First-principles data

ordered Cd₀.₇₅Hg₀.₂₅S (Amm2, orthorhombic); HSE12; directionally averaged hole effective mass (harmonic mean) 0.328 mₑ
Ag2CdSiS3Te (Cm); rev-vdW-DF2; directionally averaged hole effective mass (harmonic mean) 0.801 mₑ
Sn₃GeRuP₄ (P1, triclinic); r2SCAN; directionally averaged hole effective mass (harmonic mean) 1.240 mₑ; mixing enthalpy with respect to P1 Ge₄RuP₄ and P1 Sn₄RuP₄ 27.18 meV atom⁻¹
ScZrTaO₆ (P4₂nm, tetragonal); PBEsol; directionally averaged hole effective mass (harmonic mean) 2.048 mₑ; Hill shear modulus 96.38 GPa; E_VRH 250.7 GPa; elastic modulus C11 260.7 GPa; elastic modulus C12 183.2 GPa
RbLi₂SbBr₆ (R-3, rhombohedral); LDA; directionally averaged hole effective mass (harmonic mean) 2.189 mₑ
ordered In₀.₈Al₀.₂As (I-4, tetragonal); r2SCAN; directionally averaged hole effective mass (harmonic mean) 0.097 mₑ
Li3AlGa2O6 (Cm); r2SCAN (remark: doubtful); directionally averaged hole effective mass (harmonic mean) 1.514 mₑ
LiTlHgTe2 (C2/m); r2SCAN (remark: doubtful); directionally averaged hole effective mass (harmonic mean) 0.893 mₑ
Y₂Ag₂S₂TeSe (P1, triclinic); PBEsol; directionally averaged hole effective mass (harmonic mean) 0.401 mₑ; Hill shear modulus 27.84 GPa; E_VRH 72.62 GPa; highest zone-center phonon frequency of the computed cell 283.2 1/cm; mixing enthalpy with respect to P21 YAgSSe and P21 YAgSTe 4.995 meV atom⁻¹; VRH Poisson's ratio 0.304
Li4Sr2AsPH2 (Amm2); r2SCAN; directionally averaged hole effective mass (harmonic mean) 0.436 mₑ; Hill shear modulus 32.32 GPa; E_VRH 76.73 GPa; highest zone-center phonon frequency of the computed cell 1018 1/cm; mixing enthalpy with respect to Cmcm Li₂SrAsH and Cmcm Li₂SrPH 1.378 meV atom⁻¹; VRH Poisson's ratio 0.187
Ca₂Pb₃As₃O₁₂Br (P6₃/m, hexagonal); HSE06; directionally averaged hole effective mass (harmonic mean) 1.890 mₑ; highest zone-center phonon frequency of the computed cell 902.9 1/cm
RbNaZnS₂ (C2/c, monoclinic); SOGGA; directionally averaged hole effective mass (harmonic mean) 0.776 mₑ
Ti₂N₂S (Cmc2₁, orthorhombic); LDA; directionally averaged hole effective mass (harmonic mean) 1.392 mₑ
CaCdI4 (C2/m); rVV10; directionally averaged hole effective mass (harmonic mean) 0.584 mₑ; Hill shear modulus 8.33 GPa; E_VRH 21.65 GPa; VRH Poisson's ratio 0.300
MgZnGa₄Se₆Te₂ (C2, monoclinic); HSE12; directionally averaged hole effective mass (harmonic mean) 0.393 mₑ
Ca₅MgS₆ (C2/m, monoclinic); r2SCAN; directionally averaged hole effective mass (harmonic mean) 0.530 mₑ